Simulation summary

MgZnO2(1 0 0) surface (space group Pna21) by r2SCAN+rVV10 -> surface formation energy 1.45 J/m2
CaCoOS(21-30) surface (space group P63mc) by r2SCAN+U -> surface formation energy 0.91 J/m2
Mn13Fe3 (space group Amm2), (010) surface by DFT (r2SCAN) -> surface formation energy 1.80 J/m2
Co2Ga3(02-21) surface (space group P-3m1) by DFT (r2SCAN) -> surface formation energy 1.49 J/m2
LiSrYS3(1 1 -2) surface (space group C2/m) by DFT (r2SCAN) -> surface formation energy 0.62 J/m2
Hf4CuN2(1 3 1) surface (space group Cmcm) by DFT (r2SCAN) -> surface formation energy 2.18 J/m2
Sr2W2N5 (space group C2/m), (001) surface by DFT (r2SCAN) -> surface formation energy 0.71 J/m2
In2AlP3(1 0 0) surface (space group I-4m2) by r2SCAN+rVV10 -> surface formation energy 0.94 J/m2